Simulation summary

According to r2SCAN+SOC, an Au_Pd center in Pd₂B in No. 58 (1 out of 16) (remark: doubtful: it includes the strain energy of another functional's geometry) has a ΔE_sub of 0.98 eV.